Compound & Symmetry & Case & Method & Remark & Substitution energy E_sub [eV] \\
\hline
TiPt4S3Se7 & P3m1, no. 156 & point defect P(S) (site 1 of 3), 1 out of 9 & BEEF-vdW & doubtful: it includes the strain energy of another functional's geometry & 0.47 \\
AgCu6In & P-6m2, no. 187 & point defect Pd(Cu) (site 1 of 2), 1 out of 18 & r²SCAN+D3(BJ) & doubtful & -0.60 \\
CdSiN2 & I-42d & B substituting for Si, 1 in 8 & HSE06 & doubtful: it includes the strain energy of another functional's geometry & 4.07 \\
δ-AuSn & - & point defect Mo(Au), 1 out of 16 & r2SCAN & - & 1.69 \\
RhNi3Al4 & P4/mmm, no. 123 & point defect Pd(Rh), 1 out of 4 & HSE06 & doubtful: it includes the strain energy of another functional's geometry & 0.80 \\
ordered HfSe1.5Te0.5 & Pm, no. 6 & point defect Cl(Se) (site 2 of 3), 1 out of 12 & LDA & doubtful: it includes the strain energy of another functional's geometry & -0.88 \\
A15 V3Ge & Pm-3n & Nb substituting for Ge, 1 in 8 & TM & doubtful: it includes the strain energy of another functional's geometry & 1.98 \\
GaAl5PAs5 & Pmm2, no. 25 & point defect Ge(P), 1 out of 4 & PBEsol & - & 1.80 \\
HgZnSTe & P2, no. 3 & point defect Sb(Te) (next to 1 Hg and 3 Zn), 1 out of 6 & MACE-MPA-0+D3(BJ) (machine-learned potential) & - & 0.96 \\
Sr2Au4Al3Ge & P-4m2, no. 115 & point defect As(Ge), 1 out of 4 & AM05 & doubtful: it includes the strain energy of another functional's geometry & 0.02 \\
HfTiS2Se2 & P3m1, no. 156 & point defect As(S) (site 2 of 4), 1 out of 12 & HSE06+D3(BJ) & doubtful: it includes the strain energy of another functional's geometry & 2.88 \\
MgAl2Se4 & I-42m, no. 121 & point defect Te(Se), 1 out of 20 & HSE06 & - & 0.85 \\
Hg2Mo2O7 & P-1, no. 2 & point defect W(Mo) (site 1 of 2), 1 out of 8 & vdW-DF2 & doubtful: it includes the strain energy of another functional's geometry & -0.78 \\
Y2RuAgC & P4/mmm & La substituting for Y, 1 in 12 & PET-MAD-S 1.6 (machine-learned potential) & - & 0.29 \\
CdZn3Se3Te & R3m, no. 160 & point defect In(Cd), 1 out of 4 & r2SCAN & - & 1.24 \\
MgCu2SiS3Se & Cm, no. 8 & point defect Te(S) (site 2 of 2), 1 out of 12 & HSE06 & - & 1.23 \\